DFT results

compound & space group & case & functional & work of adhesion to Mg(0001) by PBEsol [J/m²] \\
\hline
Sc2Ge & Pnma, No. 62 & partner: Mg(0001), face: (2 1 0) & DFT-PBEsol & 1.57 \\